the reaction NH2* → NH* + H* on Ru/Si-terminated CsCl-type RuSi(110) precovered with 14.4 Si per nm², 0.97 nm² cell; harmonic transition-state theory on optB88-vdW//rev-vdW-DF2 (remark: the same calculation in rev-vdW-DF2 missed its lab check on clean surfaces' barriers; the surface itself rearranges); log10 of the forward rate constant in s⁻¹ (200 °C) 6.1; log10 of the forward rate constant in s⁻¹ (300 °C) 7.0; log10 of the forward rate constant in s⁻¹ (400 °C) 7.7; log10 of the backward rate constant in s⁻¹ (300 °C, per site at unit coverages) 4.1
Ga dangling bond with three N back-bonds plus an added F atom near the interface between Si3N4 and GaN(1-100), located in GaN, interface 1 at a distance of 0.6 Å; TASK (remark: one site in one model; shallow levels aren't counted; a lower structure may be missing; the passivant also bonds to other atoms; the carrier is trapped on other atoms nearby); stable charge with the Fermi level at the VBM of GaN 1 e; stable charge with the Fermi level at the CBM of GaN 0.00 e
Hf0.5Zr0.5O2:Mg (Pca2₁, 3.12% cation-site substitution, 1.56% of O sites vacant for charge balance), in-plane lattice fixed to the polar phase's (001) plane at +3% biaxial strain, most stable orientation of this phase, one Zr16Hf15MgO63 special quasirandom structure; r²SCAN (remark: not checked against measurements); shortest edge of the pseudocubic cell 4.974 Å; middle edge of the pseudocubic cell 5.201 Å; longest edge of the pseudocubic cell 5.416 Å
Mo_Al at the Σ5 (310)[001] STGB of CsCl-type IrAl, Al substitutional site, 1.3 Å off the boundary plane, 1 solute/0.85 nm²; r²SCAN (remark: not checked against measurements); segregation energy from a substitutional site in bulk IrAl (negative if bound) -0.84 eV
alpha-quartz SiO2 (P3_221), complex formed by Ge at the Si position and S at the O position, +1 charge state, S = 1/2, symmetry close to C1; r2SCAN on HSE06 geometries; net spin on all the Ge atoms -0.01 electrons; net spin on all the O atoms 0.23 electrons; net spin on all the S atoms 0.78 electrons; net spin on all the Si atoms -0.01 electrons
reaction Rh(acac)3* → Rh(CH3C(O)CHC(CH2)O)(acac)2* + H* on Rh(211) precovered with 5.6 CO per nm², 1.78 nm² cell, acac: acetylacetonate; harmonic transition-state theory on optB88-vdW//rev-vdW-DF2 (remark: the same calculation in rev-vdW-DF2 missed its lab check on clean surfaces' barriers; may be too fast, as any rise to the separated fragments isn't counted); log10 of the forward rate constant in s⁻¹ (200 °C) 7.3; log10 of the forward rate constant in s⁻¹ (300 °C) 8.2; log10 of the forward rate constant in s⁻¹ (400 °C) 8.9
SiHCl(ads) → SiCl(ads) + H(ads) on C54-TiSi2(131) (Si/Ti termination, a < b < c); RPBE//rev-vdW-DF2 (remark: further bonds break past the saddle); activation barrier from the adsorbed reactant 0.40 eV
quartz-type GeO2, complex formed by H at an interstitial site and H at an interstitial site, charge +1, spin 1/2, about C1 symmetry, nucleus: Ge with 4 O at 1.74 to 2.19 Å, with the most spin; PBEsol on HSE06 geometries (remark: this charge is never the stable one); quadrupole coupling eQVzz/h of ⁷³Ge -57.2 MHz; net spin on the atom (in its Voronoi cell) 0.407 electrons
gallium nitride GaN, complex formed by Sc at the Ga position and the N vacancy, charge -1, spin 1, about Cs symmetry, nucleus: Sc with 3 N at 2.11 to 2.13 Å, part of the defect and with the most spin; DD-PBE0 on HSE06 geometries (remark: the ground state is unsure); net spin on the atom (in its Voronoi cell) 0.478 electrons
a single B adatom on bare CoSi2(111), ending in a Si-Co-Si trilayer; rev-vdW-DF2 (remark: not checked against measurements; it lies within the top layers, so is no ordinary adatom); adsorption energy from the free atom (negative if bound) -5.800 eV
InGaZnO4 (R3m) with Ge on 11.1% of the Zn sites (1.4×10²¹ cm⁻³), crystal with Ga and Zn in separate layers, periodic array of neutral dopants, at the undoped r2SCAN lattice, site symmetry m, no spin-orbit coupling; TASK on r2SCAN geometries (remark: the same calculation in HSE06 missed its lab check); rise of the absorption edge (undoped host with as many electrons in rigid bands) 1.798 eV; optical effective mass (undoped host with as many electrons in rigid bands) 0.639 m_e; unscreened plasma energy (undoped host with as many electrons in rigid bands) 2.43 eV
4H-SiC(0001) with 1 ML of OH atop the surface Si atoms, band of the antisymmetric C-H stretch of CH3 bonded to N (the higher in wavenumber of 2 such; 4 modes per cell) at the reacting site after the step O-H* + Hf(NMe2)4 → O-Hf(NMe2)3* + HNMe2, 1.0 nm² surface cell; rev-vdW-DF2 (remark: an idealized termination; the product may have lower forms); mean length of the stretching bonds 1.102 Å
gaseous NbCl4(NEtMe), name: tetrachloro(ethylmethylamido)niobium; PBE0-D3(BJ)//ωB97X-D3(BJ) (remark: not checked against measurements; the ion is at best metastable); adiabatic ionization energy 8.23 eV
Cl2 adsorbed on bare AlN(10-10), coverage 1.08 per nm², intact; r2SCAN+rVV10 (remark: at best metastable, as a reacted form is lower in r2SCAN+rVV10); net Bader charge on the adsorbate -0.51 e; vacuum level shift on adsorption 1.00 eV
amorphous Ga-Zn oxide (Ga:Zn = 1:2), O atom (bonded to 1 Ga and 3 Zn; 3.61 Å from the defect) at interstitial H (charge +1; as a hydroxyl; nearest metals Zn at 2.3 Å, Zn at 2.4 Å, Ga at 2.5 Å, Zn at 2.5 Å and Zn at 2.5 Å); HSE06 on r2SCAN geometries (remark: such values missed their lab check; a learned potential made the glass; the sign means little, as η is near 1); quadrupole coupling C_Q of ¹⁷O -3.70 MHz
HF-mediated cleavage of the Si(CH3)2-O Si-O bond in ring Si(CH3)2O(SiH2O)3 (low-k organosilicate cluster model), in water, 1 M etchant, 3 more waters treated explicitly, associative channel; r2SCAN-D4/SMD//B3LYP-D4 (remark: this method missed its lab check); Gibbs energy of the reactant complex relative to the separated reactants (25 °C) 30.4 kJ/mol; Gibbs energy of the intermediate relative to the separated reactants (adduct, 25 °C) 92.2 kJ/mol; Gibbs energy of the product complex relative to the separated reactants (25 °C) 20.1 kJ/mol